Simulation summary

- M-YTaO4 [C2/c], Co on Ta's site: r2SCAN with HSE06 band edges trap level E_t − E_v (-1/-2) 2.45 eV, trap depth E_c − E_t (-1/-2) 3.26 eV, trap level E_t − E_v (-2/-3) 3.62 eV, trap depth E_c − E_t (-2/-3) 2.09 eV
- Cu2MgSiS4 [I-42m], P on Si's site: r2SCAN with HSE06 band edges trap level E_t − E_v (+1/0) 1.76 eV, trap depth E_c − E_t (+1/0) 1.22 eV, trap level E_t − E_v (0/-1) 1.88 eV, trap depth E_c − E_t (0/-1) 1.10 eV, trap level E_t − E_v (-1/-3) 2.63 eV, trap depth E_c − E_t (-1/-3) 0.34 eV
- sulvanite-type copper vanadium telluride, iodine at the tellurium position: r2SCAN+rVV10 with HSE06 band edges (remark: further charges may be stable) trap level E_t − E_v (+1/0) 0.40 eV, trap depth E_c − E_t (+1/0) 0.69 eV
- Ag₂ZnSnTe₄ [I-4], nitrogen at the tellurium position: r2SCAN+rVV10 with HSE06 band edges trap level E_t − E_v (0/-1) 0.04 eV, trap depth E_c − E_t (0/-1) 0.84 eV
- CuAlTeSe [Cc], nitrogen at the tellurium position: r2SCAN with HSE06 band edges trap level E_t − E_v (0/-1) 0.07 eV, trap depth E_c − E_t (0/-1) 2.09 eV
- Cu₂HgSnS₄ [I-42m], lanthanum at the mercury position: HSE06 trap level E_t − E_v (+1/0) 0.69 eV, trap depth E_c − E_t (+1/0) 0.00 eV
- 3R-MoSeS [R3m], S on Mo's site: r2SCAN+rVV10 with HSE06 band edges trap level E_t − E_v (0/-1) 0.63 eV, trap depth E_c − E_t (0/-1) 0.74 eV, trap level E_t − E_v (-1/-2) 1.13 eV, trap depth E_c − E_t (-1/-2) 0.23 eV
- LiInMo₃O₈ [P3m1], vanadium at the lithium position: r2SCAN with HSE06 band edges (remark: further charges may be stable) trap level E_t − E_v (+3/+2) 0.30 eV, trap depth E_c − E_t (+3/+2) 2.38 eV, trap level E_t − E_v (+2/+1) 1.22 eV, trap depth E_c − E_t (+2/+1) 1.46 eV